First-principles data

With PBE+D3(BJ), we obtain for zinc silicon nitride (R3m) (biaxially strained by +1.5% in the (0001) plane, cell otherwise fixed) an electron effective mass m* of 0.20 m0.

Calculations on calcite calcium carbonate (external pressure of 20 GPa) with r2SCAN+rVV10 (remark: doubtful) yield an electron effective mass m* of 1.56 m0.

With DFT (PBEsol), we obtain for Ca3NSb (Pm-3m) (-2% equibiaxial strain in (111)) (remark: doubtful: the gap is so narrow that the bands may be inverted) an electron effective mass m* of 0.11 m0.

Calculations on wurtzite beryllia with GLLB-SC yield an electron effective mass m* of 0.59 m0.

Calculations on tetragonal rutile stannic oxide with mBJ yield an electron effective mass m* of 0.29 m0. In the lab, it shows an electron mass of 0.3 m_e (density-of-states).

Calculations on vacancy-ordered double perovskite cesium hexachlorostannate(IV) (Fm-3m) with GLLB-SC yield an electron effective mass m* of 0.67 m0.

Calculations on dilithium selenide (Fm-3m) (in the Li2S lattice) with DFT (r2SCAN) yield an electron effective mass m* of 0.35 m0.

Calculations on indium(III) phosphide (-1.5% uniaxial strain parallel to [001]) with DFT (PBE) yield an electron effective mass m* of 0.04 m0. As measured, unstrained InP (cubic, F-43m) has an electron mass of 0.08 m_e.

With DFT (PBEsol), we obtain for CaZn2P2 (P-3m1) an electron effective mass m* of 0.32 m0.

With DFT (PBEsol), we obtain for MgBeSe2 (P3m1) an electron effective mass m* of 0.21 m0.

With WC, we obtain for rock-salt calcium sulphide (Fm-3m) (-2% uniaxial strain parallel to [001]) (remark: doubtful) an electron effective mass m* of 0.40 m0.

Calculations on stishovite (SiO2) (P42/mnm) with DFT (PBE) yield an electron effective mass m* of 0.42 m0. Measurements on SiO2 (amorphous) find an electron mass of 0.5 m_e (film, tunnelling effective mass, thermally grown thin oxide, Fowler-Nordheim tunnelling).

With TPSS, we obtain for zinc-blende boron nitride (-2.4% uniaxial strain parallel to [110]) an electron effective mass m* of 0.37 m0.

Calculations on layered perovskite distrontium titanate (-1% equibiaxial strain in (001)) with WC (remark: doubtful) yield an electron effective mass m* of 0.56 m0.

Calculations on InGa3P4 (I-42m) (in the InGa3As4 lattice) with DFT (r2SCAN) yield an electron effective mass m* of 0.07 m0.

With DFT-LDA, we obtain for cubic cadmium(II) fluoride (+2.4% equibiaxial strain in (001)) an electron effective mass m* of 0.36 m0. Experimentally, unstrained CdF2 (Fm-3m) has an electron mass of 0.4 m_e.